| Crystal | Space group | Theory | Atomic volume [Å^3/atom] |
|---|---|---|---|
| InClF2 | Imma | r2SCAN+rVV10 | 16.8 |